Simulation summary

Calculations on the reaction SiH3* → SiH2* + H* (decomposition of an adsorbed fragment; the group's H moves to a surface Ge atom that is two bonds from its site, and its Si atom bonds to a surface Ge atom that is two bonds from its site) at the two atoms of one dimer (Ge-SiH3 and Ge-H) on otherwise clean Ge(001)-2×1 at ε∥ = −1.5% (2.48 nm² surface cell) with HSE06-D3(BJ)//r2SCAN+rVV10 (remark: not checked against measurements) yield a reaction energy to the product at the most stable site found of -0.23 eV.
Calculations on the dissociation of adsorbed SiH2Cl2 into adsorbed SiH2Cl and Cl on W-covered, Si-terminated tetragonal WSi2(112) (18.5 W nm⁻²) (surface cell area 1.24 nm²) with optB88-vdW//rev-vdW-DF2 (remark: not checked against measurements; the surface itself rearranges; an adsorbed state may be short-lived; it may split as it lands; the layer is metastable) yield an energy change of the surface reaction, each species adsorbed on its own of -1.20 eV.
Calculations on cyclo[CH(SiI2)CHCHCHCH]* → cyclo[CH(SiI)CHCHCHCH]* + I* on the Sc/Si-terminated ScSi(010) surface (axes c < a < b) with optB88-vdW//rev-vdW-DF2 (remark: not checked against measurements) yield an energy change of the surface reaction, each species adsorbed on its own of -0.57 eV.
Calculations on cleavage of hydrogen from surface-bound AlHF, with AlF and H both staying adsorbed, on NiAl(100) terminated by aluminum with r2SCAN+rVV10//rev-vdW-DF2 (remark: this method puts whole depositions too far uphill) yield an energy change of the surface reaction, each species adsorbed on its own of -0.23 eV.
With optB88-vdW//rev-vdW-DF2, we obtain for the reaction AlH2(Me-amd)* → AlH(Me-amd)* + H* on Al/Cu-terminated θ-CuAl2(101) (Me-amd: N,N'-dimethylacetamidinate) (remark: this method puts whole depositions too far uphill) an energy change of the surface reaction, each species adsorbed on its own of -0.09 eV.
Calculations on the reaction C2H5* + H* → C2H6(g) (recombinative desorption) at two bonded surface atoms (In-C2H5 and P-H) on otherwise clean InP(111)A-2×2 (1.80 nm² surface cell) with HSE06-D3(BJ)//r2SCAN+rVV10 (remark: not checked against measurements) yield an overall reaction energy, products separated of -0.23 eV, a ΔE_rxn (adsorbed products, before desorption) of -0.52 eV and an energy needed to release the adsorbed product into the gas phase of 0.28 eV.
With r2SCAN+rVV10//rev-vdW-DF2, we obtain for the reaction CH3CHCHC* → CH2CHCHC* + H* on Si-terminated HfSi(210) (axes b < c < a) (remark: not checked against measurements) an energy change of the surface reaction, each species adsorbed on its own of 0.32 eV.
Calculations on HCOOH* dissociation to HCOO* + H* on O/Ru(0001) with 5.9 O atoms/nm² (surface cell area 1.02 nm²) with optB88-vdW//rev-vdW-DF2 (remark: not checked against measurements) yield an energy change of the surface reaction, each species adsorbed on its own of -0.40 eV.
Calculations on CH3CH2I* dissociation to CH2CH2I* + H* on Cl/Rh(111) with 6.0 Cl atoms/nm² (surface cell area 1.01 nm²) with rev-vdW-DF2 (remark: not checked against measurements) yield an energy change of the surface reaction, each species adsorbed on its own of 0.61 eV.
Calculations on the elementary step SiH2I2* → SiHI2* + H* on NbSi2(10-12) (Si termination) with CH3O pre-adsorbed at 7.8 per nm² (surface cell area 1.53 nm²) with r2SCAN+rVV10//rev-vdW-DF2 (remark: not checked against measurements; the surface itself rearranges; it may split as it lands; includes a transfer of charge that depends on the cell, and is probably overstated) yield an energy change of the surface reaction, each species adsorbed on its own of 0.54 eV.
With rev-vdW-DF2 on r2SCAN+rVV10 geometries, we obtain for the reaction Ge-Se + HCl → Ge-Cl + H-Se of one molecule with one Ge-Se bond in amorphous-phase GeSe (lowest of all such bonds tested) (remark: the same calculation in r2SCAN+rVV10 missed its lab check on reaction energies; a learned potential made the glass) a ΔEr with respect to the isolated gas molecule and the empty glass host (exothermic if < 0) of -0.05 eV.
Calculations on dissociation of adsorbed CH3OH into adsorbed CH3 and OH on Ir(111) with 1.9 cyclopentadienyl (Cp) per nm² already adsorbed (surface cell area 1.61 nm²) with optB88-vdW//rev-vdW-DF2 (remark: not checked against measurements; the layer has a lower arrangement that the search missed) yield an energy change of the surface reaction, each species adsorbed on its own of -0.19 eV.